DFT results

We ran GGA-PBEsol on a neutral niobium-on-zinc antisite (site 2 of 3) in tetragonal intermetallic Hf4NbZn5 (space group P4/mmm, tetragonal) (40-atom simulation cell, with respect to the elemental phases) and found that its ΔEf is -0.02 eV.
When a neutral titanium-on-cobalt antisite in tetragonal intermetallic TiCo2Al3 (space group P4/mmm, tetragonal) (24-atom simulation cell, with respect to the elemental phases) is calculated with AM05 (remark: doubtful: it includes the strain energy of another functional's geometry), the ΔEf is 1.85 eV.